- YHg2 (P6/mmm): LDA density of states within about 0.2 eV of the Fermi level 0.567 states/eV per atom, mean Fermi velocity 6.319 10⁵ m/s
- Be2B (Fm-3m), on the lattice of Be2C: GGA-PBE density of states within about 0.2 eV of the Fermi level 0.223 states/eV per atom, mean Fermi velocity 10.12 10⁵ m/s
- NbRu3Al2 (P-3m1): r²SCAN density of states within about 0.2 eV of the Fermi level 0.427 states/eV per atom, Drude plasma energy (mean over directions) 3.832 eV, Drude plasma energy (in the basal plane) 3.942 eV, Drude plasma energy (along c) 3.602 eV, resistivity times mean free path, ρλ (mean over directions) 15.50 10⁻¹⁶ Ω m², resistivity times mean free path, ρλ (in the basal plane) 14.82 10⁻¹⁶ Ω m²
- Mg3ZnO4 (I4/mmm), +2.4% biaxial strain in the (001) plane: rigid-ion Morse (force field) energy relative to the unstrained cell 9.956 meV/atom, mean in-plane stress, positive in tension 6.626 GPa